First-principles data

When Ba4MgZn3Ge4 (space group No. 121) is calculated with optB88-vdW, the density of electronic states g(E) within roughly 0.4 eV on either side of the Fermi level is 0.171 states/eV per atom.

We ran PET-MAD-S 1.6 (machine-learned potential) on Ba2NF (space group No. 166) and found that its volume is 23.2 A^3/atom.

We ran PET-OMat-S (machine-learned potential) on BaCoIrAs2 (space group No. 22) and found that its highest Γ-point phonon frequency of the simulation cell is 250.6 cm⁻¹ and its BaIr2As2–BaCo2As2 mixing energy (I4/mmm endmembers as reference) is 16.80 meV per atom.

When Zr6C (space group No. 162) is calculated with r2SCAN meta-GGA, the theoretical band gap is 0.00 eV.

We ran DFT (PBEsol) on ScRuNiAl (space group F-43m) and found that its theoretical band gap is 0.00 eV.

We ran r2SCAN+D3(BJ) on Sb2SnSe5 (space group P1) and found that its theoretical lowest direct bandgap is 1.739 eV.

When Co3Pt6Ni2Pd (space group No. 2) is calculated with PBEsol+SOC, the density of electronic states g(E) within roughly 0.4 eV on either side of the Fermi level is 1.281 states/eV per atom, the largest atomic spin magnetic moment is 1.915 Bohr magnetons and the magnitude of the largest atomic orbital magnetic moment is 0.073 Bohr magnetons.

We ran DFT (PBEsol) on CsAlSeS (space group No. 40) and found that its S-wave velocity of the polycrystalline material is 1.437 km/s and its elastic-constant Debye temperature TD is 146.1 K.

When Mg5HgS2Se2Te2 (space group No. 1) is calculated with HSE06 hybrid DFT, the theoretical band gap is 2.23 eV.

When AgInSnTeSe3 (space group No. 1) is calculated with HSE06 hybrid DFT, the mean nearest-neighbour (NN) distance of selenium for a coordination number of 3 is 2.624 angstrom.

When LaMoN3 (space group Pmc21) is calculated with DFT (PBEsol), the volume is 12.8 A^3/atom.

When Rb2KPdF6 (space group No. 87) is calculated with DFT (PBEsol), the volume is 17.8 A^3/atom.